vacuum-separated HfO<sub>2</sub> (001) slab containing 6 cation layers and constructed from the monoclinic structure (space group P21/c), adsorbate density 2 HF/26 Å² on each face
functional: HSE06 on r²SCAN+rVV10 geometries
remark: not checked against measurements; sensitive to the arrangement of H
abs(E<sub>vac</sub>(top face) − E<sub>vac</sub>(bottom face)): 0.60 eV
ionization energy shift with respect to the bare film (referenced to the bulk band edge, average of both faces): -0.08 eV